DFT results

Within r2SCAN+rVV10, the band of the wag of H bonded to Ru and Si (2 modes per cell) at the reacting site before the step SiH2Cl* → SiH2* + Cl* (earlier: SiH2Cl2 dissociates at its bond to Cl) on bare Ru(0001) surface (simulation cell of 1.0 nm²) (remark: such values missed their lab check in r2SCAN+rVV10; two H had left the Si atom beforehand, which the equation doesn't show) is found to have an intensity-weighted average harmonic wavenumber of 388 cm^-1 and a vibrational wavenumber in the harmonic approximation with hydrogen exchanged for deuterium of 280 cm^-1.
Within DFT (r2SCAN), a complex of the C self-interstitial and a Mg substitutional (C<sub>i</sub>–Mg<sub>C</sub>) in diamond (C) (charge -2, C1 but nearly Cs symmetry, local vibrational mode: the highest of 2 found about its light atoms, mostly of atoms other than the defect's C) (remark: the defect has a further local mode, which wasn't calculated) is found to have a harmonic frequency ω of 1633 cm^-1 and a harmonic wavenumber with ¹³C in place of ¹²C at one nearby C of 1598 cm^-1.
Within RPBE at r2SCAN's lattice, a complex of interstitial H and O at the N position (H<sub>i</sub>–O<sub>N</sub>) in cubic BN (charge 0, C3v symmetry, local vibrational mode: the 2nd highest of 2, a bend or wag of H across its bond to B, 2-fold degenerate) is found to have a harmonic frequency ω of 1875 cm^-1.
Within DFT (r2SCAN), a complex of Si at the Zn position and Ag at the Zn position (SiZn–AgZn) in wurtzite ZnO (charge +1, C1 symmetry, local vibrational mode: the 4th highest of 5, mostly of atoms other than the defect's Si) (remark: its lab check passed, but had no case like this) is found to have a harmonic frequency ω of 779 cm^-1 and a harmonic vibrational frequency with silicon-30 substituted for the defect's silicon-28 atom of 778 cm^-1.
Within HSE06 at r2SCAN's lattice, a vacancy of Sc next to interstitial H in cubic Sc2O3 [Ia-3] (charge 0, C1 symmetry, local vibrational mode: the 3rd highest of 4, mainly a stretch of O-O) (remark: its lab check passed, but had no case like this) is found to have a harmonic frequency ω of 923 cm^-1.
The band of the torsion of OH bonded to Hf (one mode per cell) at the reacting site before the step O-H* + ZrCl4 → O-ZrCl3* + HCl on hydroxylated (-111) surface of monoclinic HfO<sub>2</sub> with 2.3 terminal OH/nm² and 2.3 bridging OH/nm² (simulation cell of 1.3 nm²) was studied in rev-vdW-DF2 (remark: such values missed their lab check in r2SCAN+rVV10), where its harmonic frequency ω equals 519 cm^-1.
S at the Si position (SSi) in 4H-SiC (4H polytype, charge 0, Cs symmetry, local vibrational mode: the highest of 4 found about its light atoms, mostly of atoms other than the defect's S, in a phonon gap) was studied in PBEsol at r2SCAN's lattice (remark: its lab check passed, but had no case like this), where its harmonic frequency ω equals 712 cm^-1.
Within HSE06 at r2SCAN's lattice, a complex of P at the Ge position and Hf at the Ge position (PGe–HfGe) in quartz-type GeO<sub>2</sub> (charge +1, C1 symmetry, local vibrational mode: the 2nd highest of 9, mainly a stretch of O-P) (remark: its lab check passed, but had no case like this) is found to have a harmonic frequency ω of 1116 cm^-1.
The band of the symmetric Mo-F stretch of F bonded to Ir and Mo (mixed with the Ir-Mo stretch of Mo bonded to five F and Ir; skeletal bend at Mo bonded to five F and Ir; the lower in wavenumber of 2 such; one mode per cell) at the reacting site after the step MoF6 → MoF5* + F* on bare Ir(111) surface (simulation cell of 1.0 nm²) was studied in r2SCAN+rVV10 (remark: such values missed their lab check in r2SCAN+rVV10; the product may have lower forms), where its harmonic frequency ω equals 310 cm^-1.
The band of the free O-H stretch of hydrogen-bonded OH2 bonded to Y (one mode per cell) at the reacting site before the step Y-O-H* + HfCl4 → Y-O-HfCl3* + HCl (earlier: YCp3 binds at O-H and loses Cp as CpH, then H2O replaces the grafted group's Cp with OH, releasing CpH (twice)) on α-cristobalite SiO<sub>2</sub>(101) surface with 4.9 single silanol groups per nm² (simulation cell of 1.6 nm²) was studied in rev-vdW-DF2 (remark: such values missed their lab check in r2SCAN+rVV10; one OH had gained or lost an atom beforehand, which the equation doesn't show), where its harmonic frequency ω equals 3681 cm^-1.
A loss peak (mostly the C-H stretch of CH3 bonded to C; the lower in wavenumber of 2 such) in the infrared difference spectrum (after less before, reacting groups only, field normal to the surface, 20 cm-1 line width) of the step Et* → CH2=CH2* + H* (earlier: Et is adsorbed alone) on bare Mo(110) surface (simulation cell of 1.1 nm²) was studied in r2SCAN+rVV10 (remark: such values missed their lab check in r2SCAN+rVV10; the product may have lower forms), where its harmonic frequency ω equals 2346 cm^-1.
Within DFT (r2SCAN), C on Al's site next to C on Al's site in alpha-Al2O3 [R-3c] (charge -2, Ci symmetry, local vibrational mode: the highest of 5, shared by the defect's C and C) (remark: its lab check passed, but had no case like this) is found to have a harmonic frequency ω of 1930 cm^-1 and a harmonic wavenumber for ¹²C → ¹³C isotopic substitution at both C sites of the defect of 1858 cm^-1.
Within rev-vdW-DF2, the band of the Al-O stretch of O bonded to Al and two Zn (mixed with the skeletal bend at Zn bonded to four O; one mode per cell) at the reacting site before the step O-H* + O-AlCl2* → (O)2AlCl* + HCl (earlier: AlCl3 monomer binds at O-H and loses Cl as HCl) on OH-terminated amorphous InGaZnO<sub>4</sub> (6.9 OH nm⁻²) (simulation cell of 1.2 nm²) (remark: such values missed their lab check in r2SCAN+rVV10; one small patch, and a learned potential made the glass; other bonds also changed, which the equation doesn't show) is found to have a harmonic frequency ω of 809 cm^-1.
Within PBEsol at r2SCAN's lattice, B on Mg's site next to Ti on Mg's site in MgO [Fm-3m] (charge +1, C1 symmetry, local vibrational mode: the highest of 4, mainly a stretch of O-B) (remark: its lab check passed, but had no case like this) is found to have a harmonic frequency ω of 1147 cm^-1.
The band of the Ru-C stretch of CH bonded to two C and Ru (mixed with the Ru-C stretch of C bonded to three C and Ru; one mode per cell) at the reacting site after the step N-H* + Ru(EtCp)(dmpd) → N-Ru(EtCp)* + Hdmpd (dmpd = 2,4-dimethylpentadienyl) on β-Si<sub>3</sub>N<sub>4</sub>(0001) functionalized with NH<sub>2</sub> at 6.0/nm² and NH at 6.0/nm² (simulation cell of 1.5 nm²) was studied in DFT (PBEsol) (remark: such values missed their lab check in r2SCAN+rVV10; the product may have lower forms; less sure, as it couples to atoms that were held), where its harmonic frequency ω equals 468 cm^-1.
Within rev-vdW-DF2, the band of the antisymmetric Si-Cl stretch of Cl bonded to Si (one mode per cell) at the reacting site after the step SiHCl3(g) → SiHCl2* + Cl* (at two neighbouring top atoms (bare Si and bare Si)) on otherwise H-covered Si(111) (1.2 nm² cell) (remark: the product may have lower forms) is found to have a harmonic frequency ω of 542 cm^-1.